We ran RPBE//rev-vdW-DF2 on the dissociation of adsorbed AlF2 into adsorbed AlF and F on Rh(211) and found that its activation barrier from the adsorbed reactant is 0.71 eV.

When the dissociation of adsorbed CH3C into adsorbed CH2C and H on Mo(111) is calculated with optB88-vdW//rev-vdW-DF2 (remark: the same calculation in rev-vdW-DF2 missed its lab check), the activation barrier from the adsorbed reactant is 0.38 eV.